Simulation summary

crystal  case  functional  remark  result
aluminium nitride (AlN)  (V_Al + B_Al) complex, charge -2, spin 1/2, about C1 symmetry, nucleus: N with 1 B at 1.59 Å and 2 Al at 1.94 to 1.95 Å, with the most spin  DD-PBE0 on HSE06 geometries  -  ¹⁴N isotropic hyperfine coupling constant 30.6 MHz; dipolar hyperfine coupling T of ¹⁴N (A∥ = A_iso + 2T) 38.6 MHz; ¹⁴N nuclear quadrupole coupling constant 4.64 MHz; Voronoi atomic spin population ρ 0.826 electrons
gallium mononitride (GaN)  (Nᵢ + Al_Ga) complex, charge +1, spin 1, about Cs symmetry, nucleus: N with 1 N at 1.26 Å, 1 Al at 1.90 Å and 1 Ga at 1.98 Å, part of the defect, 1.26 Å from the atom with the most spin  r2SCAN on HSE06 geometries  in a test radical the isotropic part was over 25% off the all-electron value  ¹⁴N isotropic hyperfine coupling constant 21.0 MHz; dipolar hyperfine coupling T of ¹⁴N (A∥ = A_iso + 2T) 12.1 MHz